We ran r2SCAN on W₃NiB₃ [Cmcm] and found that its bulk modulus B0 is 352 GPa.
We ran r2SCAN on cubic MnZrF₆ and found that its volume is 17.5 Å3/atom.
When ScSbTe [P4/nmm] is calculated with vdW-DF-cx, the formation energy from the elements is -0.92 eV per atom.
When MgCdFe₄O₈ [F4̄3m] is calculated with r2SCAN+U, the density ρ is 5.08 g/cc and the energy relative to the most stable decomposition products is 39 meV atom⁻¹.
When a (022̄1)-oriented surface of Ca₂Pd₃Cu [R3̄m] is calculated with r2SCAN, the vacuum work function is 3.42 eV.
We ran r2SCAN on Cr23C6-type Fe₂₃B₆ and found that its G-modulus is 91 GPa and its tensile modulus is 235 GPa.
We ran r2SCAN on a (101)-oriented surface of orthorhombic Mn₂B [Fddd] and found that its γ_surf is 2.57 J/m2.
When Ti₂ReAl₃ [P6₃/mmc] is calculated with r2SCAN, the bulk modulus B0 is 155 GPa.
When Tl₂Te₃ [C2/c] is calculated with derived from G0W0 from HSE06, the G0W0 correction to the HSE06 band gap is 0.08 eV.
We ran r2SCAN+DMFT at 600 K with U = 6.6 eV, J = 1 eV and a fixed double counting, paramagnetic on Fe₂Ir₃ [I4/mmm] (u: 6.6, j: 1.0, double counting: fixed, kelvin: 600) and found that its band gap of the paramagnetic state from DMFT is 0.0 eV, its maximum persistent local magnetic moment along one axis in the paramagnetic state (DMFT) is 1.90 Bohr magnetons and its largest instantaneous local magnetic moment along one axis from DMFT is 2.49 Bohr magnetons.
We ran the RPA on formation and cohesion (on r2SCAN's orbitals) on Zr₄Zn₂O [C2/m] (remark: from hcp Zr) and found that its RPA formation energy is -0.97 eV per atom.
We ran PBEsol+DMFT at 600 K, paramagnetic on Bi3MnO7 [Pm] and found that its largest instantaneous local magnetic moment along one axis from DMFT is 3.18 Bohr magnetons, its maximum persistent local magnetic moment along one axis in the paramagnetic state (DMFT) is 2.98 Bohr magnetons and its DMFT band gap in the paramagnetic phase is 1.02 eV.